Simulation summary

Crystal  System  Method  Remark  Isotropic ⁶⁷Zn hyperfine coupling [MHz]  Principal ⁶⁷Zn hyperfine value (smallest in size) [MHz]  Principal ⁶⁷Zn hyperfine value (middle in size) [MHz]  Principal ⁶⁷Zn hyperfine value (largest in size) [MHz]
In-Ga-Zn oxide (amorphous, 1:3:6 metal atomic ratio)  Zn atom (neighbours O at 1.88, 1.95, 1.99 and 2.14 Å; nearest metal Zn at 2.82 Å; 2.38 Å from the defect) at an O vacancy (charge +1; the missing O was bonded to 2 Ga and 2 Zn; nearest metals Ga at 1.9 Å, Zn at 2.4 Å, Zn at 2.4 Å, Ga at 2.7 Å and Ga at 3.5 Å)  r2SCAN meta-GGA  not checked against measurements; a learned potential made the glass; the isotropic part lacks core polarization; this form is never the stable one in HSE06  2.6  0.5  2.0  5.3